Task: estimate the r2SCAN+rVV10 with HSE06 band edges result for Pnma GeS(100) on P42/mnm GeO2(100).
Answer: VBM of GeS relative to GeO2 3.70 eV and CBM of GeS relative to GeO2 1.63 eV

Task: estimate the r2SCAN+rVV10 with HSE06 band edges result for a P-3m1 CaCd2P2 (0001)/R-3m Ca2AsI (0001) heterostructure.
Answer: VBM of CaCd2P2 relative to Ca2AsI 1.11 eV and CBM of CaCd2P2 relative to Ca2AsI 0.626 eV

Q: What does r2SCAN+rVV10 with HSE06 band edges give for I-42d ZnGeP2(100) on Fm-3m BaO(100)?
A: The VBM of ZnGeP2 relative to BaO is 1.85 eV and the CBM of ZnGeP2 relative to BaO is 0.490 eV.

Q: What does r2SCAN+rVV10 with HSE06 band edges give for Ama2 Sr2GeSe4(100) on Cmcm Ta3N5(001), fit 2?
A: The VBM of Sr2GeSe4 relative to Ta3N5 is -0.371 eV and the CBM of Sr2GeSe4 relative to Ta3N5 is 0.0271 eV.

Task: estimate the r2SCAN+rVV10 with HSE06 band edges result for a F-43m ScPtSb (110)/P4mm BaTiO3 (110) heterostructure, coincidence cell 2.
Answer: VBM of ScPtSb relative to BaTiO3 3.33 eV and CBM of ScPtSb relative to BaTiO3 0.821 eV

Task: estimate the r2SCAN+rVV10 with HSE06 band edges result for a Fm-3m PrN (100)/F-43m InP (100) heterostructure (remark: 4f levels left out).
Answer: VBM of PrN relative to InP 0.0538 eV and CBM of PrN relative to InP -0.910 eV

Task: estimate the r2SCAN+rVV10 with HSE06 band edges result for I4/mmm Ba2SnO4(001) on P63/mmc MoSe2(0001).
Answer: VBM of Ba2SnO4 relative to MoSe2 -0.0805 eV and CBM of Ba2SnO4 relative to MoSe2 2.94 eV

Task: estimate the r2SCAN+rVV10 with HSE06 band edges result for a Pm-3m BaZrO3 (100)/F-43m AlP (110) heterostructure.
Answer: VBM of BaZrO3 relative to AlP -2.18 eV and CBM of BaZrO3 relative to AlP 0.229 eV

Q: What does r2SCAN+rVV10 with HSE06 band edges give for Cmc21 HfGeTe4(010) on Cmce Bi2TeO6(010)?
A: The VBM of HfGeTe4 relative to Bi2TeO6 is 2.64 eV and the CBM of HfGeTe4 relative to Bi2TeO6 is 0.321 eV.

Q: What does r2SCAN+rVV10 with HSE06 band edges give for a Pna21 LiB3O5 (100)/F-43m CdS (110) heterostructure?
A: The VBM of LiB3O5 relative to CdS is -4.49 eV and the CBM of LiB3O5 relative to CdS is 1.82 eV.

Task: estimate the r2SCAN+rVV10 with HSE06 band edges result for a Fd-3m Si (110)/F-43m GaN (110) heterostructure.
Answer: VBM of Si relative to GaN 1.83 eV and CBM of Si relative to GaN -0.0591 eV
Experiment gives the interface of GaN with Si a valence band offset of 1.8 eV (in size) and a conduction band offset of 0.5 eV (in size).

Q: What does r2SCAN+rVV10 with HSE06 band edges give for a P-3m1 SnS2 (0001)/Fm-3m Rb2O (111) heterostructure?
A: The VBM of SnS2 relative to Rb2O is -1.34 eV and the CBM of SnS2 relative to Rb2O is -1.81 eV.

Q: What does r2SCAN+rVV10 with HSE06 band edges give for a Fm-3m PbS (100)/R-3m CuGaO2 (01-12) heterostructure?
A: The VBM of PbS relative to CuGaO2 is 0.737 eV and the CBM of PbS relative to CuGaO2 is -1.26 eV.

Q: What does r2SCAN+rVV10 with HSE06 band edges give for Fd-3m CoCr2O4(100) on Fm-3m MgO(100)?
A: The VBM of CoCr2O4 relative to MgO is 0.246 eV and the CBM of CoCr2O4 relative to MgO is -2.59 eV.

Q: What does r2SCAN+rVV10 with HSE06 band edges give for Fd-3m MgAl2O4(110) on Pm-3m SrTiO3(110)?
A: The VBM of MgAl2O4 relative to SrTiO3 is -0.439 eV and the CBM of MgAl2O4 relative to SrTiO3 is 3.50 eV.

Task: estimate the r2SCAN+rVV10 with HSE06 band edges result for P63mc AlN(10-10) on Ibam SiSe2(010).
Answer: VBM of AlN relative to SiSe2 0.270 eV and CBM of AlN relative to SiSe2 3.26 eV